{"compound": "amorphous InGaZnO4 generated with a cooling rate of 270 K/ps", "system": "O atom (bonded to 1 In, 2 Ga and 1 Zn; 3.08 Å from the defect) at interstitial H (charge -1; as H on metal; nearest metals Ga at 1.6 Å, Zn at 3.0 Å, In at 3.0 Å, Zn at 3.1 Å and Ga at 3.2 Å)", "method": "DFT-r2SCAN", "remark": "not checked against measurements; a learned potential made the glass; usually not the lowest form at this charge; includes a lasting rearrangement of the glass; without the cell's charged background, about 0.2 eV higher per unit of positive charge; with the core hole its sign may differ", "initial-state O 1s core-level binding energy shift relative to the O average in the defect-free film [eV]": 0.23, "O 1s BE shift (initial state only, same atom, defective minus pristine) [eV]": 0.02}
{"compound": "amorphous In-Ga-Zn oxide (In:Ga:Zn = 2:1:1)", "system": "O atom (bonded to 3 In; 3.23 Å from the defect) at an O vacancy (charge 0; the missing O was bonded to 1 In and 2 Ga; nearest metals In at 1.5 Å, Ga at 1.7 Å, Ga at 2.8 Å, Zn at 3.2 Å and Zn at 3.3 Å)", "method": "DFT-r2SCAN", "remark": "not checked against measurements; a learned potential made the glass; with the core hole its sign may differ", "initial-state O 1s core-level binding energy shift relative to the O average in the defect-free film [eV]": -0.34, "O 1s BE shift (initial state only, same atom, defective minus pristine) [eV]": -0.01}
{"compound": "non-crystalline In–Ga–Zn oxide with [In]:[Ga]:[Zn] = 4:1:1", "system": "O atom (bonded to 2 In and 2 Ga; 3.69 Å from the defect) at an O vacancy (charge 0; the missing O was bonded to 3 In and 1 Zn; nearest metals In at 1.7 Å, In at 2.1 Å, Zn at 2.3 Å, In at 2.4 Å and Zn at 3.3 Å)", "method": "DFT-r2SCAN", "remark": "not checked against measurements; a learned potential made the glass; it may ionize in a larger cell; with the core hole its sign may differ", "initial-state O 1s core-level binding energy shift relative to the O average in the defect-free film [eV]": 0.54, "O 1s BE shift (initial state only, same atom, defective minus pristine) [eV]": 0.01}
{"compound": "Ga2O3 in the amorphous state", "system": "O atom (bonded to 3 Ga; 3.66 Å from the defect) at interstitial H (charge -1; as H on metal; nearest metals Ga at 1.6 Å, Ga at 1.9 Å, Ga at 2.8 Å, Ga at 2.9 Å and Ga at 2.9 Å)", "method": "DFT-r2SCAN", "remark": "not checked against measurements; a learned potential made the glass; usually not the lowest form at this charge; without the cell's charged background, about 0.2 eV higher per unit of positive charge; with the core hole its sign may differ", "initial-state O 1s core-level binding energy shift relative to the O average in the defect-free film [eV]": -0.16, "O 1s BE shift (initial state only, same atom, defective minus pristine) [eV]": -0.05}
{"compound": "In-Ga-O in the amorphous phase (In:Ga at. ratio 3:1)", "system": "O atom (bonded to 2 In and 1 Ga; 2.90 Å from the defect) at interstitial H (charge +1; as a hydroxyl; nearest metals Ga at 2.5 Å, In at 2.7 Å, Ga at 2.9 Å, Ga at 3.2 Å and In at 3.2 Å)", "method": "DFT-r2SCAN", "remark": "not checked against measurements; a learned potential made the glass; without the cell's charged background, about 0.2 eV higher per unit of positive charge; with the core hole its sign may differ", "initial-state O 1s core-level binding energy shift relative to the O average in the defect-free film [eV]": 0.19, "O 1s BE shift (initial state only, same atom, defective minus pristine) [eV]": 0.36}
{"compound": "non-crystalline In–Ga–Zn oxide with [In]:[Ga]:[Zn] = 2:1:3", "system": "O atom (bonded to 2 In and 3 Zn; to 2 In and 2 Zn without the defect; 3.07 Å from the defect) at an O vacancy holding two H (charge 0; as two H on metals; the missing O was bonded to 1 In and 2 Zn; nearest metals Zn at 2.2 Å, In at 2.2 Å, Zn at 2.4 Å, In at 2.9 Å and Zn at 3.2 Å)", "method": "DFT-r2SCAN", "remark": "not checked against measurements; a learned potential made the glass; with the core hole its sign may differ", "initial-state O 1s core-level binding energy shift relative to the O average in the defect-free film [eV]": 0.35, "O 1s BE shift (initial state only, same atom, defective minus pristine) [eV]": -0.10}
{"compound": "non-crystalline In–Ga–Zn oxide with [In]:[Ga]:[Zn] = 1:3:2", "system": "O atom (bonded to 2 Ga and 1 Zn; to 1 In, 2 Ga and 1 Zn without the defect; 2.63 Å from the defect) at an O vacancy holding one H (charge -1; as H on metal; the missing O was bonded to 2 In, 1 Ga and 1 Zn; nearest metals Ga at 1.8 Å, In at 1.9 Å, Zn at 2.6 Å, In at 3.0 Å and Ga at 3.6 Å)", "method": "DFT-r2SCAN", "remark": "not checked against measurements; a learned potential made the glass; it may ionize in a larger cell; metals trap two of the electrons, and in HSE06 such forms are almost never as stable as charge +1; without the cell's charged background, about 0.2 eV higher per unit of positive charge; with the core hole its sign may differ", "initial-state O 1s core-level binding energy shift relative to the O average in the defect-free film [eV]": 0.57, "O 1s BE shift (initial state only, same atom, defective minus pristine) [eV]": -0.07}
{"compound": "In-Zn-O in the amorphous phase (In:Zn at. ratio 2:1)", "system": "O atom (bonded to 3 In; 2.48 Å from the defect) at an O vacancy holding two H (charge +2; as one H on metal and a hydroxyl; the missing O was bonded to 2 In and 2 Zn; nearest metals In at 2.0 Å, Zn at 2.1 Å, In at 2.7 Å, Zn at 3.3 Å and Zn at 3.4 Å)", "method": "DFT-r2SCAN", "remark": "not checked against measurements; a learned potential made the glass; without the cell's charged background, about 0.2 eV higher per unit of positive charge; with the core hole its sign may differ", "initial-state O 1s core-level binding energy shift relative to the O average in the defect-free film [eV]": 0.23, "O 1s BE shift (initial state only, same atom, defective minus pristine) [eV]": 0.33}